DFT results

CaCu2In3 (space group Cmcm) by r2SCAN => field gradient Vzz (Ca) 1.53 ×10²¹ V/m², field gradient's asymmetry (Ca) 0.57, quadrupole coupling size (Ca) 1.51 MHz, highest NQR line (Ca) 0.312 MHz, field gradient Vzz (Cu) -1.54 ×10²¹ V/m², field gradient's asymmetry (Cu) 0.44